compound, symmetry, system, method, result
TaNbCN, P-3m1, on the lattice of TaMoCN, r2SCAN, mean nearest-neighbour distance 2.204 Å; mean bond length between the Nb site and its 6 nearest neighbours 2.243 Å
TiNi4Ga intermetallic, F-43m, lattice parameters set to ZrNi4Ga values, r2SCAN, mean nearest-neighbour distance 2.516 Å; mean bond length between the Ti site and its 16 nearest neighbours 2.821 Å
magnesium platinum silicide (Mg2Pt3Si), R-3m, lattice parameters set to Mg2Ni3Si values, r2SCAN, mean nearest-neighbour distance 2.448 Å; mean bond length between the Pt site and its 12 nearest neighbours 2.602 Å
L12 ZrAl3, Pm-3m, on the lattice of ZrPt3, r2SCAN, mean nearest-neighbour distance 2.844 Å; mean bond length between the Al site and its 12 nearest neighbours 2.844 Å
Pd2Ag2Al intermetallic, I4/mmm, shear strain of +1.5% between the [100] and [001] directions, r2SCAN, mean nearest-neighbour distance 2.684 Å; minimum distance from Pd to its nearest neighbors 2.563 Å; longest Pd bond length in the first coordination shell 3.082 Å
lanthanum nickel copper silicide (LaNiCuSi2), I-4m2, lattice parameters set to ZrNiCuSi2 values, r2SCAN, mean nearest-neighbour distance 2.385 Å; mean bond length between the La site and its 16 nearest neighbours 3.008 Å
cesium yttrium thallium selenide (CsY2TlSe4), P-6m2, "ε = +1% along [0001], all other strain components zero", r2SCAN, mean nearest-neighbour distance 3.040 Å; minimum distance from Tl to its nearest neighbors 3.359 Å; longest Tl bond length in the first coordination shell 3.359 Å
HfWZr2C4, Pmmm, on the lattice of HfWTi2C4, r2SCAN, mean nearest-neighbour distance 2.188 Å; mean bond length between the Zr site and its 6 nearest neighbours 2.206 Å